DFT results

compound; symmetry; case; functional; remark; result
dried a-SiO2 with strained, exposed Si atoms and 1.4 free OH groups per nm²; -; F atom (bonded to Si of the surface) of reacted BF3 (split into BF2 (on O) and F (on Si)), coverage 0.69 × 10¹⁴ cm⁻²; r2SCAN+rVV10; "one small patch, and a learned potential made the glass; the surface is metastable, as it has a lower form; other products may be lower"; "r(F_ads–Si_surf) 1.58 angstrom; height z (z = 0 at the top heavy atom of the adsorbate-free surface) -0.1 angstrom"
bare (010) face of beta-Ga2O3; -; "surface O atom (bonded to H and 2 Ga; donating an H bond to O; 0.2 Å below the adsorbate-free surface's top heavy atom) beside reacted hexafluoroacetylacetone (enol) (split into C5HF6O2 (on Ga and O) and H (on O)), coverage 0.73 × 10¹⁴ cm⁻²"; PBEsol ΔSCF on r2SCAN+rVV10 geometries; "its lab check passed, but had no case like this; the surface is metastable, as it has a lower form; other products may be lower"; "O 1s core-level binding energy (CLBE, from the surface's pre-adsorption vacuum level, aligned to one measured peak) 537.71 eV; binding energy offset of the oxygen 1s photoemission peak from the substrate's own peak 1.29 eV"
an O vacancy near the interface of amorphous HfO2 on amorphous In2O3; -; 2.0 Å into the amorphous HfO2 from interface 1, total charge 0, reaction: the O vacancy + H2 → 2 H on its cations; RPBE; "one path at one site in one model; the H2 is bound to the site; a lower spin state wasn't relaxed; not checked against measurements"; reverse barrier 0.97 eV
dissociative electron attachment to gas-phase RuI2(CO) yielding RuI(CO)⁻ + I; -; -; r2SCAN-D4//ωB97X-D3(BJ); not checked against measurements; thermodynamic threshold energy at 0 K 0.00 eV
bixbyite indium oxide; Ia-3; substitutional Y impurity at the In site (Y_In), charge 0, on the In site with 6 O at 2.13 to 2.23 Å, atom: In with 6 O at 2.13 to 2.23 Å, 5.1 Å from the defect; r2SCAN ΔSCF; such values missed their lab check, which had only other elements; "In 3d core-level shift relative to the same site in the perfect crystal -0.04 eV; In 3d XPS chemical shift vs. the mean of all indium sites in the defect-free crystal -0.02 eV; In 3d BE shift due to initial-state effects, relative to the same lattice site in the pristine bulk -0.04 eV; ΔEB(In 3d) due to final-state effects (vs. the same site in the pristine host) 0.00 eV"
bare Co(0001) surface; -; "reaction C6H17N2Si* + H2 → SiMe2(NMe2)2 + H* at a full inhibitor layer of bis(dimethylamino)dimethylsilane (bound by SiMe2(NMe2)2 → SiC6H17N2* + ½ H2; 0.7 per nm²), 1.47 nm² of surface per supercell"; rev-vdW-DF2//r2SCAN+rVV10; "r2SCAN+rVV10 missed its lab check on layers' densities and losses; a higher saddle may lie on the way; includes a rearrangement of the surface"; activation energy Ea referenced to the adsorbed state 0.46 eV
Si(111) with one H bonded to every outermost Si atom; -; etch step (*Si)3SiH + HCl(g) → (*Si)2SiHCl + *SiH (HCl breaking the Si-Si back bond), periodic surface cell, 1.15 nm² in area; r2SCAN+rVV10; -; "ZPE correction to the activation energy from the adsorbed state -0.04 eV; change in zero-point energy from the separated reactants to the transition state -0.02 eV; ZPE correction to the adsorption energy before reaction 0.02 eV; ZPE correction to the reaction energy (separated reactants → product) 0.08 eV"
aqueous silicon nitride etch step in which water breaks the Si-N bond of the model cluster SiF3-N(SiH3)2 with the help of F⁻; -; with 3 extra explicit water molecules and 1 M etchant, via an associative route; ωB97M-V/C-PCM//B3LYP-D4; "this method missed its lab check; ωB97M-V's Si-N barriers are far below those from measured etch rates"; "activation free energy at 25 °C (largest rise from the reactants or any earlier minimum, on or off the pathway) 62.5 kJ mol⁻¹; per-bond log10 TST rate (rate in s⁻¹) for 1 M etchant at T = 25 °C 1.8"
tetragonal LaNi2Sn2; P4/nmm; crystal structure from r2SCAN; r2SCAN + SOC; -; "ballistic conductance per unit area across the (001) plane 0.428 ×10¹⁵ S/m²; ballistic conductance per unit area across the (100) plane 0.593 ×10¹⁵ S/m²; ballistic conductance per unit area across the (110) plane 0.607 ×10¹⁵ S/m²; ballistic conductance per unit area across the (101) plane 0.588 ×10¹⁵ S/m²; ballistic conductance per unit area across the (111) plane 0.599 ×10¹⁵ S/m²"
a-InGaZnO4 (cooling rate 3 K/ps); -; "In atom (bonded to 6 O; to 5 O without the defect; 2.66 Å from the defect) at interstitial H (charge +1; as a hydroxyl; nearest metals Zn at 2.3 Å, In at 2.7 Å, In at 2.7 Å, In at 2.8 Å and Zn at 3.0 Å)"; DFT-r2SCAN; "such values missed their lab check, which had only other elements; a learned potential made the glass"; "nuclear quadrupole interaction constant C_Q(¹¹⁵In) 171 MHz; η (EFG) 0.78"
cyclo[C(CH2CH3)CH2CH2CHCH] adsorbed on Ru(10-11); -; -; RPBE//rev-vdW-DF2; the same calculation in rev-vdW-DF2 missed its lab check; reaction energy of formation from gaseous CH4 and gaseous H2 6.91 eV
clean monoclinic HfO2(-111) surface; -; O atom (bonded to C, and to Hf of the surface) of intact adsorbed hexafluoroacetylacetone (enol), coverage 0.76 × 10¹⁴ cm⁻²; r2SCAN on r2SCAN+rVV10 geometries; at best metastable, as a reacted form is lower; "Q_Bader of O (ground state) -1.26 e; Q_Bader of O (final state, incl. core-hole charge) -0.74 e; adsorbate Bader electron gain in the core-hole state (overstates charge transfer) 0.21"
shorted thin-film capacitor of wurtzite-structured Al0.67Sc0.33N(0001) with Ti-terminated TiN(111) as top and bottom electrodes; -; 8 cation planes thick, ordered alloy with zigzag chains of the rarer cation, rock-salt TiN strained to fit the film, abrupt single-domain model, with 1/3 N removed for each outermost cation at its top interface, polarized toward the top interface; LDA on r2SCAN+rVV10 geometries; "not checked against measurements; the electrode is strained by up to 5.6%"; through-thickness electric field in the film (positive along P, negative against it) -0.5 MV/cm
P21/c-phase Hf0.5Zr0.5O2 with an uncompensated oxygen-vacancy concentration of 1.56% of oxygen sites; -; 0 GPa, Hf16Zr16O63 quasirandom supercell, single configuration; DFT-HSE06; not checked against measurements; "tr(ε^S)/3 (static, relative) 18.0; direction-averaged optical permittivity 4.54; smallest principal static relative permittivity, strain-clamped 15.1; middle eigenvalue of the static dielectric tensor at fixed strain 18.5; largest principal static dielectric constant at fixed strain 20.4"
amorphous mixed oxide of indium, gallium and zinc in the atomic proportions 3:1:1; -; "O atom (bonded to 2 In and 1 Ga; to 3 In and 1 Ga without the defect; 2.99 Å from the defect) at interstitial H (charge -1; as a hydroxyl; nearest metals Ga at 2.3 Å, In at 2.5 Å, In at 2.5 Å, In at 2.8 Å and Ga at 2.9 Å)"; DFT-r2SCAN; "such values missed their lab check; a learned potential made the glass; it may ionize in a larger cell; metals trap two of the electrons, and in HSE06 such forms are almost never as stable as charge +1; includes a lasting rearrangement of the glass"; "NQCC C_Q for ¹⁷O 3.95 MHz; η (EFG) 0.27"
gas-phase reaction cyclo[C(O)CH2CHCHCHCHCHCH] → cyclo[C(O)CHCHCHCHCHCHCH] + H; -; -; a collision-limit estimate on ωB97M(2)//PBE0-D3(BJ) with Lindemann falloff; "not checked against measurements; a species has a lower, rearranged form"; log10(k_max / s⁻¹) at 300 °C in 100 Pa N2, with k_max an upper bound on the rate constant -17.3
in-layer S interstitial in free-standing 2H Janus MoSSe monolayer; -; -; rev-vdW-DF2; "the same atoms are lower as another defect; not checked against measurements"; binding energy of the free neutral atom to the sheet (positive if bound) -1.52 eV
wurtzite GaN; P63mc; H on N's site, neutral, H relaxed off the site, like an interstitial beside a vacancy, averaged over directions; HSE06 (partly with r2SCAN force constants) + T-matrix and Boltzmann transport; "the same calculation in r2SCAN missed its lab check; rough, as it's largely extrapolated to long waves; from a small supercell, whose images affect the defect strongly"; lattice thermal conductivity κL (300 K, 1e21 defects/cm³) 25.4 W/(m K)
amorphous mixed oxide of indium, gallium and zinc in the atomic proportions 1:3:2; -; "Ga atom (bonded to 4 O; 3.38 Å from the defect) at interstitial H (charge -1; as a hydroxyl; nearest metals Ga at 2.3 Å, Zn at 2.5 Å, Ga at 2.8 Å, Zn at 2.8 Å and Ga at 2.9 Å)"; HSE06 on r2SCAN geometries; "such values missed their lab check; a learned potential made the glass; metals trap two of the electrons, and in HSE06 such forms are almost never as stable as charge +1"; NQCC C_Q for Ga-71 25.6 MHz
cubic iridium; Fm-3m; substrate-free layer, 1.73 nm thick, parallel to the (100) plane, decomposed using atomic-sphere projections, conduction along [011] at 300 K, film of 9 atomic planes; DFT-r2SCAN; -; "relative contribution of atomic layer 1 from the top to the ballistic conductance 13.1 %; relative contribution of atomic layer 2 from the top to the ballistic conductance 11.2 %; relative contribution of atomic layer 3 from the top to the ballistic conductance 10.5 %; relative contribution of atomic layer 4 from the top to the ballistic conductance 10.5 %; relative contribution of atomic layer 5 from the top to the ballistic conductance 9.3 %"
TiN(100) (clean surface); -; "TiCl4 adsorbed on a full inhibitor layer of butanethiol (bound by BuSH → C4H9S* + ½ H2; 5.6 per nm²), less one molecule per cell,, 1.78 nm² of surface per supercell"; r2SCAN+rVV10; "its electronic state is in doubt; the reference layer relaxed to a lower form"; "shortest distance from the molecule's Cl to an inhibitor's H 2.87 angstrom; precursor Ti height relative to the top of the undisturbed layer (highest heavy atom) 2.4 angstrom; net molecular charge in the adsorbed state (Bader partitioning) -0.21 e"
substitutional Cl on Ni sites at the Σ3 (112)[1-10] STGB in CsCl-structured NiAl; -; 4.98 solute atoms/nm²; PBEsol + Landauer transport; the same calculation in r2SCAN missed its lab check on pure metals' clean boundaries; "excess specific resistance relative to the clean boundary 0.941 fΩ m²; area-normalized resistance 1.22 fΩ m²; mean electron reflection probability 56.1 %; Landauer G/A 0.4600 ×10¹⁵ S/m²"
amorphous Si3N4 with 4.3 NH2 and 4.3 NH per nm²; -; "reaction N-H* + Hf(NMe2)4 → N-Hf(NMe2)3* + HNMe2 (Hf(NMe2)4 = tetrakis(dimethylamido)hafnium) at a full inhibitor layer of trichloro(propyl)silane (bound by Si(nPr)Cl3 + H* → SiC3H7Cl2* + HCl; 2.6 per nm²), 1.16 nm² cell"; HSE06-D3(BJ)//r2SCAN+rVV10; "not checked against measurements; an unconfirmed saddle; its edge-sharing tetrahedra may be unusually reactive; one patch of a glass that a learned potential made; the slab has a lower form"; "transition-state energy relative to the separated reactants 1.78 eV; activation energy Ea referenced to the adsorbed state 2.61 eV; ΔE‡ shift of the TS level by the inhibitor (inhibited − uninhibited, best site on each) 2.71 eV"
isolated neutral Cl–Os diatomic system; -; lowest electronic state identified; scalar-relativistic r2SCAN; -; "E_HOMO at R = 0.3 Å -5.75 eV; E_HOMO at R = 0.35 Å -5.53 eV; E_HOMO at R = 0.4 Å -5.31 eV; E_HOMO at R = 0.45 Å -5.36 eV; E_HOMO at R = 0.5 Å -5.59 eV; E_HOMO at R = 0.6 Å -5.82 eV"